Calculated properties

| Crystal | System | Theory | Remark | Energy of mixing from CrCl3 and TiCl3 as such sheets [meV/atom] |
|---|---|---|---|---|
| TiCrCl6 | 2D form | HSE06 hybrid DFT | doubtful: the cell and its end members may not have kept one structure | 1.476 |